Computed values

compound  case  theory  remark  result
(110) surface of molybdenum with a 2×1 superstructure of oxygen in threefold hollows at half-monolayer coverage  C atom (bonded to 4 C) of intact adsorbed tBuCOOH, coverage 0.89 per nm²  RPBE ΔSCF on r2SCAN+rVV10 geometries  not checked against measurements; the hole is probably overscreened in this small cell  core-level C 1s binding-energy shift (relative to C bonded to 4 C in gaseous tBuCOOH, after adding the adsorbate-free surface's work function) -0.43 eV
clean TiN(100) slab  C atom (bonded to 3 H and C) of intact adsorbed butanal, coverage 0.86 per nm²  r2SCAN ΔSCF on r2SCAN+rVV10 geometries  not checked against measurements; the hole is probably overscreened in this small cell; a charge-transfer final state, so the main line may lie higher  core-level C 1s binding-energy shift (relative to C bonded to 3 H and C in gaseous butanal, after adding the adsorbate-free surface's work function) -2.00 eV; final-state (screening) part of the C 1s shift (relative to C bonded to 3 H and C in gaseous butanal, after adding the adsorbate-free surface's work function) -1.46 eV
a-SiO$_2$ (4.1 OH/nm²)  C atom (in a molecule with no bond to the surface; bonded to 3 H and C) of intact adsorbed EtSH, coverage 0.69 per nm²  HSE06 ΔSCF on r2SCAN+rVV10 geometries  not checked against measurements; one small patch, and a learned potential made the glass; the surface is metastable, as it has a lower form  E$_b$(C 1s) − E$_b$(1s of C bonded to 3 H and C in gaseous EtSH) -0.82 eV
pristine W(110)  C atom (bonded to 3 H and C) of intact adsorbed EtOH, coverage 0.88 per nm²  PBEsol ΔSCF on r2SCAN+rVV10 geometries  not checked against measurements  core-level C 1s binding-energy shift (relative to C bonded to 3 H and C in gaseous EtOH, after adding the adsorbate-free surface's work function) -0.68 eV
hydroxylated monoclinic HfO$_2$($\bar{1}$11) surface (2.3 terminal OH/nm², 2.3 bridging OH/nm²)  C atom (in C10H31N5Ta; bonded to 3 H and N; one of 10 alike) of reacted Ta(NMe2)5 (turned into C10H31N5Ta (with H from the slab, on Hf and O)), coverage 0.76 per nm²  r2SCAN ΔSCF on r2SCAN+rVV10 geometries  not checked against measurements; other products may be lower  core-level C 1s binding-energy shift (relative to C bonded to 3 H and N in gaseous Ta(NMe2)5) -0.61 eV; initial-state part of the C 1s shift (relative to C bonded to 3 H and N in gaseous Ta(NMe2)5) 0.59 eV; final-state (screening) part of the C 1s shift (relative to C bonded to 3 H and N in gaseous Ta(NMe2)5) -1.20 eV
pristine Rh(111)  C atom (bonded to 3 H and Al, and to Rh of the surface) of intact adsorbed AlMe2(OiPr), coverage 1.01 per nm²  PBEsol ΔSCF on r2SCAN+rVV10 geometries  not checked against measurements; partly dissociated, with a bond stretched by over 18%; at best metastable, as a reacted form is lower  shift in carbon 1s binding energy from that of C bonded to 3 H and Al in vapor-phase dimethylaluminum isopropoxide (DMAI), once the pre-adsorption surface work function is added -0.76 eV
a-Si$_3$N$_4$ with 4.3 NH$_2$/nm² and 4.3 NH/nm²  C atom (in C4H8O; bonded to H, O and C, and to N of the surface) of reacted butanal (inserted into a surface Si-N bond), coverage 0.86 per nm²  HSE06 ΔSCF on r2SCAN+rVV10 geometries  not checked against measurements; one small patch, and a learned potential made the glass; the surface is metastable, as it has a lower form; other products may be lower  core-level C 1s binding-energy shift (relative to C bonded to H, O and C in gaseous butanal) -2.77 eV
amorphous Al$_2$O$_3$ surface at a coverage of 7.2 F atoms per nm²  C atom (bonded to 3 H and Al; one of 2 alike) of intact adsorbed AlMe2Cl, coverage 0.90 per nm²  PBEsol ΔSCF on r2SCAN+rVV10 geometries  not checked against measurements; one small patch, and a learned potential made the glass; the surface is metastable, as it has a lower form; a bond of the surface opens  C 1s core-level shift with respect to C bound to 3 H and Al in gaseous dimethylaluminum chloride -0.62 eV